Relaxed structures from a DFT study of Al at the coincidence interface of Cu(111) with W(110)

They can include metastable forms and reference structures, such as a clean host or a free molecule. Learned potentials proposed many of the starting structures, and made any amorphous part.

A periodic cell (AlCu119W64), relaxed in r2SCAN with the first 36 atoms held:
184
Lattice="0 8.7579 0 -12.641 0 0 0 0.7303 21.6054" pbc="T T T"
W -0.008 2.207 18.65
W -1.585 4.397 18.65
W -0.008 6.586 18.65
W -1.585 8.776 18.65
W -6.326 2.131 18.687
W -9.49 2.154 18.694
W -3.163 2.186 18.675
W -7.908 4.32 18.687
W -4.744 4.343 18.694
W -11.07 4.376 18.675
W -9.49 6.533 18.694
W -6.326 6.51 18.687
W -3.163 6.565 18.675
W -7.908 8.699 18.687
W -4.744 8.722 18.694
W -11.07 8.755 18.675
Cu -0.149 0.766 20.852
Cu -2.719 0.875 20.915
Cu -7.755 1.314 20.92
Cu -1.443 2.955 20.852
Cu -11.514 3.065 20.915
Cu -6.479 3.503 20.92
Cu -0.149 5.145 20.852
Cu -2.719 5.254 20.915
Cu -7.755 5.693 20.92
Cu -1.443 7.334 20.852
Cu -11.514 7.444 20.915
Cu -6.479 7.882 20.92
Cu -10.264 1.044 20.977
Cu -5.219 1.21 20.967
Cu -3.969 3.233 20.977
Cu -9.015 3.4 20.967
Cu -10.264 5.423 20.977
Cu -5.219 5.589 20.967
Cu -3.969 7.612 20.977
Cu -9.015 7.779 20.967
Cu -0.152 1.711 1.345
Cu -1.425 3.901 1.344
Cu -0.152 6.091 1.345
Cu -1.424 8.28 1.345
Cu -2.699 1.744 1.378
Cu -10.24 1.806 1.416
Cu -7.728 1.893 1.432
Cu -5.239 1.861 1.439
Cu -11.518 3.935 1.378
Cu -3.976 3.994 1.417
Cu -8.976 4.052 1.438
Cu -6.487 4.082 1.434
Cu -2.699 6.123 1.378
Cu -10.239 6.185 1.417
Cu -5.239 6.24 1.442
Cu -7.727 6.271 1.434
Cu -11.518 8.313 1.379
Cu -8.975 8.431 1.438
Cu -3.977 8.373 1.418
Cu -6.487 8.46 1.434
Cu -1.411 1.039 3.411
Cu -11.523 1.055 3.43
Cu -2.677 3.244 3.432
Cu -0.148 3.229 3.409
Cu -11.523 5.435 3.43
Cu -1.41 5.419 3.41
Cu -2.678 7.622 3.434
Cu -0.148 7.608 3.411
Cu -8.988 1.103 3.495
Cu -6.473 1.114 3.508
Cu -3.947 1.079 3.469
Cu -10.254 3.27 3.464
Cu -7.728 3.304 3.509
Cu -5.212 3.293 3.498
Cu -8.986 5.481 3.498
Cu -6.472 5.493 3.516
Cu -3.947 5.458 3.471
Cu -10.252 7.648 3.467
Cu -7.727 7.681 3.512
Cu -5.213 7.67 3.502
Cu -10.256 0.34 5.523
Cu -2.654 0.321 5.494
Cu -0.139 0.309 5.481
Cu -11.523 2.509 5.492
Cu -3.916 2.536 5.521
Cu -1.392 2.499 5.478
Cu -10.258 4.721 5.523
Cu -2.651 4.702 5.491
Cu -0.138 4.689 5.48
Cu -11.521 6.889 5.495
Cu -3.921 6.911 5.528
Cu -1.394 6.879 5.481
Cu -7.72 0.378 5.573
Cu -5.19 0.367 5.557
Cu -8.992 2.555 5.553
Cu -6.456 2.57 5.572
Cu -5.189 4.744 5.564
Cu -7.719 4.755 5.583
Cu -8.986 6.931 5.562
Cu -6.456 6.946 5.583
Cu -0.136 1.718 7.563
Cu -10.276 1.799 7.573
Cu -2.62 1.756 7.551
Cu -7.731 1.894 7.621
Cu -5.154 1.873 7.6
Cu -11.534 3.935 7.557
Cu -1.374 3.912 7.558
Cu -3.882 4.009 7.576
Cu -9 4.051 7.609
Cu -2.621 6.135 7.555
Cu -0.136 6.097 7.564
Cu -10.274 6.176 7.576
Cu -5.169 6.244 7.621
Cu -7.717 6.267 7.646
Cu -11.533 8.312 7.559
Cu -1.375 8.291 7.56
Cu -8.999 8.422 7.609
Cu -3.885 8.376 7.578
Cu -6.444 8.461 7.641
Cu -6.442 4.082 7.651
Cu -11.493 0.926 9.646
Cu -3.886 1.128 9.629
Cu -2.639 3.15 9.63
Cu -10.249 3.275 9.623
Cu -11.493 5.306 9.646
Cu -3.888 5.517 9.631
Cu -2.647 7.535 9.634
Cu -10.242 7.655 9.629
Cu -1.383 0.848 9.681
Cu -9 1.254 9.678
Al -6.426 1.398 9.714
Cu -0.113 3.024 9.689
Cu -5.127 3.491 9.697
Cu -7.732 3.561 9.748
Cu -1.388 5.228 9.681
Cu -8.998 5.631 9.681
Cu -0.114 7.403 9.688
Cu -5.152 7.846 9.695
Cu -7.725 7.92 9.739
Cu -6.428 5.75 9.751
W -4.735 2.149 11.941
W -11.054 2.186 11.911
W -1.58 2.205 11.916
W -9.483 4.345 11.926
W -12.637 4.395 11.921
W -3.154 4.372 11.912
W -4.738 6.522 11.933
W -11.058 6.563 11.915
W -1.576 6.584 11.92
W -9.476 8.717 11.93
W -3.16 8.745 11.916
W -12.636 8.774 11.921
W -7.907 2.13 11.971
W -6.321 4.314 11.953
W -7.898 6.506 11.952
W -6.319 8.695 11.976
W -6.321 2.149 14.195
W -9.483 2.161 14.178
W -3.163 2.174 14.165
W 0 2.188 14.159
W -7.904 4.339 14.188
W -4.74 4.348 14.178
W -11.061 4.366 14.165
W -1.582 4.376 14.159
W -9.483 6.539 14.176
W -6.321 6.522 14.188
W -3.162 6.551 14.165
W 0 6.567 14.161
W -11.061 8.745 14.165
W -7.905 8.713 14.194
W -4.739 8.724 14.184
W -1.582 8.755 14.159
W -7.905 2.149 16.449
W -11.063 2.177 16.431
W -4.742 2.161 16.444
W -1.583 2.189 16.421
W -6.322 4.338 16.45
W -9.484 4.351 16.441
W -3.164 4.367 16.43
W -0.001 4.378 16.42
W -7.904 6.527 16.449
W -4.742 6.539 16.444
W -11.062 6.556 16.43
W -1.583 6.567 16.421
W -9.484 8.729 16.442
W -6.322 8.716 16.449
W -3.163 8.745 16.431
W -0.001 8.757 16.421

A periodic cell (AlCu119W64), relaxed in r2SCAN with the first 36 atoms held:
184
Lattice="0 8.7579 0 -12.641 0 0 0 0.7303 21.6054" pbc="T T T"
W -0.008 2.207 18.65
W -1.585 4.397 18.65
W -0.008 6.586 18.65
W -1.585 8.776 18.65
W -6.326 2.131 18.687
W -9.49 2.154 18.694
W -3.163 2.186 18.675
W -7.908 4.32 18.687
W -4.744 4.343 18.694
W -11.07 4.376 18.675
W -9.49 6.533 18.694
W -6.326 6.51 18.687
W -3.163 6.565 18.675
W -7.908 8.699 18.687
W -4.744 8.722 18.694
W -11.07 8.755 18.675
Cu -0.149 0.766 20.852
Cu -2.719 0.875 20.915
Cu -7.755 1.314 20.92
Cu -1.443 2.955 20.852
Cu -11.514 3.065 20.915
Cu -6.479 3.503 20.92
Cu -0.149 5.145 20.852
Cu -2.719 5.254 20.915
Cu -7.755 5.693 20.92
Cu -1.443 7.334 20.852
Cu -11.514 7.444 20.915
Cu -6.479 7.882 20.92
Cu -10.264 1.044 20.977
Cu -5.219 1.21 20.967
Cu -3.969 3.233 20.977
Cu -9.015 3.4 20.967
Cu -10.264 5.423 20.977
Cu -5.219 5.589 20.967
Cu -3.969 7.612 20.977
Cu -9.015 7.779 20.967
Cu -0.141 1.711 1.345
Cu -1.414 3.901 1.344
Cu -0.141 6.09 1.345
Cu -1.414 8.279 1.344
Cu -2.688 1.744 1.379
Cu -10.227 1.805 1.416
Cu -7.714 1.893 1.431
Cu -5.227 1.861 1.442
Cu -11.506 3.933 1.378
Cu -3.964 3.995 1.418
Cu -8.963 4.052 1.436
Cu -6.474 4.082 1.434
Cu -2.688 6.123 1.377
Cu -10.227 6.185 1.415
Cu -5.227 6.241 1.442
Cu -7.715 6.272 1.432
Cu -11.505 8.313 1.377
Cu -8.962 8.431 1.437
Cu -3.965 8.373 1.42
Cu -6.473 8.46 1.436
Cu -1.388 1.038 3.412
Cu -11.499 1.055 3.429
Cu -2.656 3.244 3.433
Cu -0.126 3.228 3.409
Cu -11.5 5.434 3.427
Cu -1.387 5.418 3.409
Cu -2.655 7.622 3.434
Cu -0.124 7.609 3.407
Cu -8.963 1.102 3.495
Cu -6.449 1.113 3.513
Cu -3.925 1.079 3.473
Cu -10.231 3.268 3.463
Cu -7.706 3.304 3.508
Cu -5.19 3.293 3.498
Cu -8.966 5.482 3.493
Cu -6.45 5.494 3.511
Cu -3.924 5.46 3.469
Cu -10.23 7.649 3.464
Cu -7.705 7.682 3.512
Cu -5.19 7.671 3.505
Cu -10.222 0.339 5.522
Cu -2.621 0.321 5.495
Cu -0.102 0.309 5.481
Cu -11.488 2.507 5.494
Cu -3.889 2.537 5.527
Cu -1.36 2.498 5.478
Cu -10.225 4.717 5.52
Cu -2.617 4.703 5.489
Cu -0.102 4.687 5.478
Cu -11.486 6.887 5.492
Cu -3.887 6.914 5.53
Cu -1.355 6.879 5.473
Cu -7.686 0.376 5.581
Cu -5.157 0.367 5.565
Cu -8.955 2.551 5.555
Cu -6.424 2.569 5.572
Cu -5.157 4.749 5.555
Cu -7.692 4.758 5.572
Cu -8.955 6.93 5.556
Cu -6.423 6.947 5.583
Cu -1.324 3.916 7.549
Cu -2.57 6.153 7.544
Cu -0.086 1.716 7.564
Cu -10.228 1.785 7.574
Cu -2.577 1.759 7.551
Cu -7.681 1.886 7.636
Cu -5.13 1.871 7.615
Cu -11.484 3.926 7.561
Cu -8.959 4.039 7.603
Cu -3.836 4.02 7.57
Cu -6.415 4.087 7.625
Cu -0.084 6.095 7.562
Cu -10.23 6.165 7.573
Cu -7.679 6.269 7.64
Cu -5.126 6.252 7.623
Cu -11.484 8.305 7.561
Cu -1.325 8.296 7.551
Cu -8.956 8.414 7.607
Cu -3.85 8.389 7.585
Cu -6.402 8.46 7.65
Cu -3.849 1.157 9.641
Cu -10.185 3.235 9.628
Cu -2.58 3.181 9.621
Cu -3.811 5.568 9.632
Cu -10.188 7.615 9.629
Cu -2.58 7.58 9.62
Cu -11.437 0.897 9.656
Cu -1.336 0.875 9.668
Cu -8.937 1.216 9.667
Cu -6.391 1.367 9.746
Cu -0.056 3.018 9.691
Cu -7.679 3.537 9.73
Al -5.093 3.52 9.677
Cu -1.327 5.244 9.664
Cu -11.435 5.277 9.656
Cu -8.941 5.596 9.664
Cu -0.063 7.397 9.691
Cu -7.677 7.908 9.733
Cu -5.099 7.873 9.706
Cu -6.381 5.762 9.759
W -11.065 2.19 11.913
W -1.591 2.198 11.918
W -9.486 4.351 11.921
W -3.175 4.365 11.913
W -0.011 4.397 11.917
W -7.916 6.516 11.948
W -4.755 6.52 11.934
W -11.068 6.568 11.915
W -1.587 6.58 11.912
W -9.489 8.727 11.924
W -3.169 8.736 11.914
W -0.006 8.776 11.92
W -7.909 2.13 11.951
W -4.754 2.141 11.959
W -6.346 4.317 11.979
W -6.332 8.694 11.955
W -6.333 2.143 14.196
W -9.491 2.163 14.174
W -3.168 2.17 14.171
W -0.009 2.188 14.158
W -7.913 4.34 14.188
W -4.747 4.347 14.186
W -11.07 4.368 14.163
W -1.592 4.374 14.156
W -9.491 6.542 14.175
W -6.331 6.527 14.19
W -3.17 6.55 14.164
W -0.009 6.567 14.158
W -11.069 8.747 14.165
W -7.912 8.717 14.185
W -4.75 8.721 14.179
W -1.59 8.752 14.158
W -7.91 2.149 16.448
W -11.067 2.178 16.43
W -4.747 2.159 16.445
W -1.587 2.188 16.42
W -9.49 4.352 16.442
W -3.168 4.366 16.432
W -0.006 4.378 16.42
W -7.909 6.528 16.447
W -4.746 6.54 16.445
W -11.067 6.557 16.43
W -1.588 6.567 16.419
W -9.489 8.73 16.441
W -3.167 8.744 16.432
W -0.006 8.757 16.42
W -6.328 4.338 16.45
W -6.327 8.716 16.45

A periodic cell (AlCu119W64), relaxed in r2SCAN with the first 36 atoms held:
184
Lattice="0 8.7579 0 -12.641 0 0 0 0.7303 21.6054" pbc="T T T"
W -0.008 2.207 18.65
W -1.585 4.397 18.65
W -0.008 6.586 18.65
W -1.585 8.776 18.65
W -6.326 2.131 18.687
W -9.49 2.154 18.694
W -3.163 2.186 18.675
W -7.908 4.32 18.687
W -4.744 4.343 18.694
W -11.07 4.376 18.675
W -9.49 6.533 18.694
W -6.326 6.51 18.687
W -3.163 6.565 18.675
W -7.908 8.699 18.687
W -4.744 8.722 18.694
W -11.07 8.755 18.675
Cu -0.149 0.766 20.852
Cu -2.719 0.875 20.915
Cu -7.755 1.314 20.92
Cu -1.443 2.955 20.852
Cu -11.514 3.065 20.915
Cu -6.479 3.503 20.92
Cu -0.149 5.145 20.852
Cu -2.719 5.254 20.915
Cu -7.755 5.693 20.92
Cu -1.443 7.334 20.852
Cu -11.514 7.444 20.915
Cu -6.479 7.882 20.92
Cu -10.264 1.044 20.977
Cu -5.219 1.21 20.967
Cu -3.969 3.233 20.977
Cu -9.015 3.4 20.967
Cu -10.264 5.423 20.977
Cu -5.219 5.589 20.967
Cu -3.969 7.612 20.977
Cu -9.015 7.779 20.967
Cu -0.161 1.7 1.343
Cu -1.434 3.888 1.342
Cu -0.161 6.079 1.344
Cu -1.434 8.267 1.341
Cu -2.71 1.733 1.375
Cu -10.25 1.797 1.419
Cu -7.739 1.884 1.434
Cu -5.251 1.852 1.438
Cu -11.528 3.924 1.378
Cu -8.986 4.044 1.44
Cu -3.987 3.985 1.416
Cu -6.499 4.073 1.433
Cu -2.709 6.111 1.376
Cu -10.25 6.176 1.42
Cu -5.251 6.231 1.44
Cu -7.74 6.263 1.436
Cu -11.528 8.303 1.379
Cu -8.987 8.422 1.442
Cu -3.987 8.363 1.416
Cu -6.498 8.452 1.435
Cu -11.543 1.038 3.429
Cu -1.431 1.019 3.404
Cu -2.698 3.224 3.428
Cu -0.168 3.21 3.408
Cu -11.543 5.416 3.432
Cu -1.43 5.395 3.409
Cu -2.697 7.602 3.428
Cu -0.169 7.587 3.409
Cu -9.009 1.088 3.5
Cu -6.493 1.098 3.511
Cu -3.967 1.062 3.464
Cu -10.273 3.255 3.466
Cu -7.749 3.288 3.512
Cu -5.235 3.277 3.496
Cu -3.965 5.44 3.467
Cu -9.009 5.468 3.501
Cu -6.493 5.477 3.512
Cu -10.276 7.633 3.471
Cu -7.749 7.667 3.513
Cu -5.232 7.654 3.5
Cu -10.288 0.321 5.527
Cu -2.683 0.29 5.483
Cu -0.17 0.278 5.474
Cu -11.549 2.485 5.49
Cu -3.952 2.507 5.515
Cu -1.424 2.469 5.473
Cu -10.286 4.7 5.529
Cu -2.683 4.667 5.494
Cu -0.168 4.657 5.483
Cu -1.425 6.84 5.477
Cu -11.554 6.861 5.497
Cu -3.946 6.884 5.523
Cu -5.218 0.344 5.555
Cu -7.751 0.361 5.579
Cu -9.018 2.537 5.561
Cu -6.487 2.55 5.575
Cu -7.75 4.74 5.576
Cu -5.217 4.723 5.558
Cu -9.019 6.915 5.562
Cu -6.485 6.928 5.577
Cu -2.675 1.715 7.539
Cu -0.172 1.686 7.546
Cu -1.424 8.235 7.546
Cu -10.304 1.779 7.578
Cu -5.212 1.833 7.605
Cu -7.755 1.875 7.638
Cu -11.568 3.906 7.559
Cu -1.42 3.874 7.564
Cu -9.027 4.032 7.612
Cu -3.931 3.953 7.575
Cu -6.484 4.063 7.637
Cu -2.671 6.081 7.562
Cu -0.176 6.058 7.57
Cu -10.306 6.155 7.58
Cu -5.207 6.211 7.61
Cu -7.755 6.254 7.638
Cu -11.567 8.284 7.556
Cu -3.934 8.335 7.571
Cu -9.029 8.41 7.612
Cu -6.484 8.439 7.635
Cu -11.515 0.912 9.643
Cu -3.981 1.049 9.624
Cu -10.279 3.265 9.628
Cu -11.525 5.292 9.643
Cu -3.976 5.415 9.626
Cu -10.272 7.643 9.625
Al -1.445 0.783 9.669
Cu -9.024 1.242 9.683
Cu -6.486 1.331 9.731
Cu -0.15 3.008 9.686
Cu -2.712 3.087 9.651
Cu -5.216 3.397 9.669
Cu -7.759 3.531 9.738
Cu -1.443 5.184 9.698
Cu -9.026 5.618 9.684
Cu -6.481 5.709 9.732
Cu -2.733 7.444 9.653
Cu -0.151 7.372 9.699
Cu -5.224 7.784 9.668
Cu -7.761 7.909 9.738
W -11.047 2.186 11.915
W -4.726 2.16 11.928
W -9.464 4.34 11.928
W -6.308 4.323 11.948
W -12.627 4.399 11.92
W -3.147 4.383 11.914
W -4.73 6.535 11.921
W -11.042 6.558 11.908
W -1.566 6.592 11.923
W -9.467 8.718 11.926
W -6.305 8.703 11.945
W -12.616 8.776 11.941
W -3.15 8.756 11.924
W -7.887 2.132 11.952
W -1.566 2.212 11.95
W -7.886 6.511 11.952
W -12.631 2.193 14.171
W -9.475 2.162 14.175
W -6.314 2.151 14.182
W -3.158 2.182 14.173
W -7.895 4.34 14.184
W -11.053 4.368 14.165
W -4.734 4.354 14.174
W -1.575 4.384 14.164
W -9.474 6.54 14.175
W -6.314 6.53 14.182
W -12.632 6.568 14.163
W -3.156 6.558 14.166
W -11.052 8.746 14.168
W -7.895 8.719 14.182
W -4.734 8.732 14.173
W -1.576 8.757 14.171
W -11.057 2.179 16.431
W -7.9 2.15 16.446
W -4.739 2.164 16.442
W -1.579 2.192 16.423
W -6.319 4.341 16.446
W -12.638 4.381 16.423
W -9.479 4.352 16.441
W -3.16 4.37 16.433
W -7.899 6.529 16.445
W -4.739 6.543 16.441
W -11.057 6.557 16.43
W -1.579 6.57 16.423
W -9.478 8.73 16.442
W -6.319 8.72 16.447
W -3.16 8.748 16.432
W -12.637 8.758 16.423

A periodic cell (AlCu119W64), relaxed in r2SCAN with the first 36 atoms held:
184
Lattice="0 8.7579 0 -12.641 0 0 0 0.7303 21.6054" pbc="T T T"
W -0.008 2.207 18.65
W -1.585 4.397 18.65
W -0.008 6.586 18.65
W -1.585 8.776 18.65
W -6.326 2.131 18.687
W -9.49 2.154 18.694
W -3.163 2.186 18.675
W -7.908 4.32 18.687
W -4.744 4.343 18.694
W -11.07 4.376 18.675
W -9.49 6.533 18.694
W -6.326 6.51 18.687
W -3.163 6.565 18.675
W -7.908 8.699 18.687
W -4.744 8.722 18.694
W -11.07 8.755 18.675
Cu -0.149 0.766 20.852
Cu -2.719 0.875 20.915
Cu -7.755 1.314 20.92
Cu -1.443 2.955 20.852
Cu -11.514 3.065 20.915
Cu -6.479 3.503 20.92
Cu -0.149 5.145 20.852
Cu -2.719 5.254 20.915
Cu -7.755 5.693 20.92
Cu -1.443 7.334 20.852
Cu -11.514 7.444 20.915
Cu -6.479 7.882 20.92
Cu -10.264 1.044 20.977
Cu -5.219 1.21 20.967
Cu -3.969 3.233 20.977
Cu -9.015 3.4 20.967
Cu -10.264 5.423 20.977
Cu -5.219 5.589 20.967
Cu -3.969 7.612 20.977
Cu -9.015 7.779 20.967
Cu -0.166 1.703 1.345
Cu -1.438 3.891 1.342
Cu -0.167 6.082 1.344
Cu -1.439 8.27 1.344
Cu -2.714 1.734 1.375
Cu -10.257 1.8 1.421
Cu -7.746 1.886 1.436
Cu -5.257 1.853 1.437
Cu -11.533 3.927 1.38
Cu -8.993 4.046 1.442
Cu -3.994 3.985 1.413
Cu -6.506 4.074 1.432
Cu -2.714 6.113 1.375
Cu -10.255 6.179 1.42
Cu -5.257 6.233 1.437
Cu -7.747 6.265 1.434
Cu -11.533 8.306 1.381
Cu -8.994 8.425 1.443
Cu -3.992 8.363 1.415
Cu -6.505 8.454 1.433
Cu -11.555 1.043 3.436
Cu -1.442 1.022 3.41
Cu -2.708 3.227 3.424
Cu -0.179 3.215 3.41
Cu -11.552 5.423 3.431
Cu -1.441 5.403 3.409
Cu -2.707 7.604 3.429
Cu -0.179 7.593 3.412
Cu -9.02 1.093 3.503
Cu -6.503 1.101 3.512
Cu -3.977 1.061 3.462
Cu -10.286 3.259 3.471
Cu -7.761 3.292 3.514
Cu -5.246 3.277 3.493
Cu -3.978 5.441 3.461
Cu -9.02 5.472 3.502
Cu -6.506 5.481 3.508
Cu -10.286 7.638 3.472
Cu -7.76 7.671 3.513
Cu -5.244 7.656 3.497
Cu -10.303 0.329 5.532
Cu -2.699 0.288 5.488
Cu -0.188 0.286 5.486
Cu -11.57 2.492 5.499
Cu -3.965 2.507 5.508
Cu -1.442 2.473 5.476
Cu -10.303 4.708 5.531
Cu -5.239 4.724 5.546
Cu -2.698 4.675 5.484
Cu -0.183 4.668 5.478
Cu -11.567 6.871 5.5
Cu -3.965 6.881 5.517
Cu -1.439 6.853 5.484
Cu -5.232 0.345 5.556
Cu -7.767 0.365 5.579
Cu -9.035 2.542 5.565
Cu -6.503 2.552 5.576
Cu -7.769 4.745 5.579
Cu -9.032 6.923 5.563
Cu -6.501 6.931 5.577
Cu -2.696 1.699 7.543
Cu -0.198 1.691 7.563
Cu -10.328 1.791 7.583
Cu -5.23 1.831 7.604
Cu -7.778 1.878 7.641
Cu -11.59 3.92 7.561
Cu -1.437 3.881 7.552
Cu -9.051 4.041 7.617
Cu -3.957 3.96 7.551
Cu -6.511 4.063 7.632
Cu -2.687 6.095 7.556
Cu -0.196 6.074 7.565
Cu -10.324 6.171 7.582
Cu -5.228 6.202 7.606
Cu -7.777 6.261 7.642
Cu -11.591 8.298 7.561
Cu -3.953 8.321 7.568
Cu -1.442 8.255 7.576
Cu -9.05 8.421 7.617
Cu -6.504 8.441 7.636
Cu -11.561 0.935 9.637
Cu -4.019 1.006 9.617
Al -2.749 3.058 9.633
Cu -10.307 3.291 9.633
Cu -11.559 5.315 9.637
Cu -3.982 5.419 9.63
Cu -10.308 7.67 9.633
Cu -1.476 0.805 9.711
Cu -9.06 1.26 9.693
Cu -6.512 1.328 9.729
Cu -0.172 3.014 9.688
Cu -5.254 3.4 9.663
Cu -7.791 3.539 9.744
Cu -1.454 5.197 9.692
Cu -9.058 5.64 9.691
Cu -6.506 5.694 9.728
Cu -0.179 7.399 9.688
Cu -2.74 7.458 9.656
Cu -5.255 7.751 9.662
Cu -7.786 7.918 9.744
W -11.043 2.176 11.912
W -4.719 2.156 11.923
W -9.463 4.338 11.931
W -12.622 4.399 11.925
W -3.143 4.383 11.942
W -4.726 6.544 11.925
W -11.041 6.559 11.912
W -1.563 6.59 11.925
W -9.46 8.716 11.933
W -6.304 8.703 11.946
W -12.618 8.77 11.92
W -3.14 8.761 11.915
W -7.88 2.131 11.952
W -1.546 2.212 11.952
W -6.303 4.326 11.952
W -7.883 6.508 11.953
W -12.628 2.188 14.167
W -9.472 2.16 14.176
W -6.309 2.151 14.181
W -3.155 2.178 14.175
W -7.892 4.339 14.184
W -11.05 4.366 14.166
W -4.734 4.356 14.181
W -1.569 4.383 14.173
W -9.472 6.54 14.177
W -6.31 6.532 14.184
W -12.63 6.569 14.162
W -3.152 6.562 14.168
W -11.05 8.744 14.167
W -7.891 8.718 14.184
W -4.731 8.733 14.174
W -1.571 8.758 14.165
W -11.055 2.178 16.431
W -7.898 2.15 16.447
W -4.737 2.164 16.442
W -1.577 2.19 16.424
W -6.317 4.341 16.447
W -12.636 4.38 16.422
W -9.477 4.351 16.442
W -3.158 4.37 16.434
W -7.898 6.529 16.446
W -4.737 6.544 16.443
W -11.056 6.556 16.431
W -1.577 6.571 16.424
W -9.477 8.73 16.441
W -6.317 8.72 16.446
W -3.158 8.748 16.433
W -12.635 8.758 16.422

A periodic cell (AlCu119W64), relaxed in r2SCAN with the first 36 atoms held:
184
Lattice="0 8.7579 0 -12.641 0 0 0 0.7303 21.6054" pbc="T T T"
W -0.008 2.207 18.65
W -1.585 4.397 18.65
W -0.008 6.586 18.65
W -1.585 8.776 18.65
W -6.326 2.131 18.687
W -9.49 2.154 18.694
W -3.163 2.186 18.675
W -7.908 4.32 18.687
W -4.744 4.343 18.694
W -11.07 4.376 18.675
W -9.49 6.533 18.694
W -6.326 6.51 18.687
W -3.163 6.565 18.675
W -7.908 8.699 18.687
W -4.744 8.722 18.694
W -11.07 8.755 18.675
Cu -0.149 0.766 20.852
Cu -2.719 0.875 20.915
Cu -7.755 1.314 20.92
Cu -1.443 2.955 20.852
Cu -11.514 3.065 20.915
Cu -6.479 3.503 20.92
Cu -0.149 5.145 20.852
Cu -2.719 5.254 20.915
Cu -7.755 5.693 20.92
Cu -1.443 7.334 20.852
Cu -11.514 7.444 20.915
Cu -6.479 7.882 20.92
Cu -10.264 1.044 20.977
Cu -5.219 1.21 20.967
Cu -3.969 3.233 20.977
Cu -9.015 3.4 20.967
Cu -10.264 5.423 20.977
Cu -5.219 5.589 20.967
Cu -3.969 7.612 20.977
Cu -9.015 7.779 20.967
Cu -0.154 1.708 1.345
Cu -1.426 3.897 1.343
Cu -0.154 6.087 1.345
Cu -1.426 8.275 1.344
Cu -2.7 1.74 1.376
Cu -10.242 1.803 1.418
Cu -7.732 1.89 1.433
Cu -5.243 1.858 1.438
Cu -11.519 3.932 1.378
Cu -3.979 3.99 1.416
Cu -8.979 4.051 1.439
Cu -6.49 4.079 1.434
Cu -2.701 6.119 1.378
Cu -10.241 6.183 1.418
Cu -5.242 6.236 1.44
Cu -7.73 6.27 1.433
Cu -11.52 8.311 1.38
Cu -8.978 8.429 1.44
Cu -3.979 8.369 1.415
Cu -6.49 8.457 1.433
Cu -1.415 1.032 3.41
Cu -11.527 1.05 3.432
Cu -2.681 3.238 3.429
Cu -0.15 3.225 3.408
Cu -11.526 5.43 3.431
Cu -1.414 5.411 3.411
Cu -2.681 7.615 3.432
Cu -0.152 7.602 3.412
Cu -8.992 1.098 3.5
Cu -6.478 1.109 3.509
Cu -3.951 1.072 3.461
Cu -10.258 3.265 3.467
Cu -7.734 3.3 3.51
Cu -5.218 3.286 3.496
Cu -3.95 5.449 3.468
Cu -8.99 5.479 3.499
Cu -6.477 5.488 3.514
Cu -10.258 7.645 3.469
Cu -7.731 7.678 3.513
Cu -5.217 7.663 3.497
Cu -10.263 0.335 5.528
Cu -2.66 0.31 5.489
Cu -0.145 0.3 5.484
Cu -5.196 0.357 5.546
Cu -11.526 2.502 5.497
Cu -3.924 2.523 5.513
Cu -1.395 2.49 5.473
Cu -10.259 4.716 5.525
Cu -2.656 4.688 5.493
Cu -0.14 4.681 5.481
Cu -11.526 6.882 5.497
Cu -3.924 6.896 5.521
Cu -1.399 6.866 5.482
Cu -7.726 0.374 5.58
Cu -8.995 2.549 5.56
Cu -6.467 2.565 5.571
Cu -5.195 4.734 5.558
Cu -7.725 4.753 5.581
Cu -8.992 6.928 5.561
Cu -6.46 6.942 5.581
Cu -2.621 1.748 7.541
Cu -0.137 1.707 7.565
Cu -10.274 1.789 7.58
Cu -7.729 1.889 7.64
Cu -5.185 1.857 7.589
Cu -11.531 3.926 7.56
Cu -1.374 3.904 7.555
Cu -9 4.042 7.613
Cu -3.894 3.986 7.571
Cu -6.451 4.073 7.647
Cu -2.631 6.117 7.56
Cu -0.138 6.087 7.566
Cu -10.274 6.17 7.578
Cu -5.176 6.223 7.611
Cu -7.724 6.263 7.642
Cu -11.535 8.304 7.562
Cu -1.38 8.273 7.561
Cu -8.999 8.419 7.614
Cu -3.902 8.354 7.562
Cu -6.452 8.455 7.644
Cu -11.491 0.915 9.65
Al -3.91 1.104 9.598
Cu -2.64 3.158 9.628
Cu -10.244 3.264 9.628
Cu -11.495 5.297 9.648
Cu -3.914 5.48 9.628
Cu -2.675 7.51 9.648
Cu -10.245 7.641 9.629
Cu -1.387 0.837 9.685
Cu -8.995 1.241 9.682
Cu -6.446 1.36 9.742
Cu -0.115 3.016 9.689
Cu -5.153 3.448 9.693
Cu -7.726 3.535 9.74
Cu -1.391 5.231 9.682
Cu -8.996 5.617 9.681
Cu -6.447 5.722 9.742
Cu -0.122 7.399 9.692
Cu -5.18 7.803 9.677
Cu -7.728 7.918 9.742
W -11.056 2.184 11.911
W -1.579 2.21 11.923
W -9.476 4.341 11.928
W -12.635 4.396 11.921
W -3.158 4.373 11.914
W -4.738 6.529 11.932
W -11.052 6.564 11.915
W -1.571 6.58 11.923
W -9.472 8.722 11.926
W -3.153 8.749 11.937
W -12.637 8.773 11.925
W -7.894 2.133 11.956
W -4.745 2.153 11.952
W -6.323 4.324 11.955
W -7.896 6.51 11.953
W -6.316 8.695 11.956
W -9.482 2.161 14.175
W -6.322 2.151 14.191
W -3.159 2.178 14.175
W 0 2.189 14.159
W -7.902 4.34 14.187
W -11.06 4.366 14.165
W -4.74 4.351 14.18
W -1.581 4.378 14.161
W -9.481 6.54 14.175
W -6.32 6.527 14.187
W -12.64 6.566 14.162
W -3.161 6.553 14.168
W -11.06 8.746 14.164
W -7.902 8.718 14.184
W -4.744 8.726 14.186
W -1.579 8.755 14.167
W -7.905 2.15 16.447
W -11.062 2.177 16.43
W -4.742 2.163 16.445
W -1.582 2.19 16.422
W -6.322 4.34 16.449
W -9.483 4.351 16.442
W -3.162 4.369 16.433
W 0 4.378 16.421
W -7.904 6.529 16.447
W -4.742 6.54 16.445
W -11.061 6.556 16.43
W -1.582 6.568 16.422
W -9.483 8.73 16.442
W -6.323 8.718 16.449
W -3.163 8.746 16.433
W 0.001 8.758 16.421
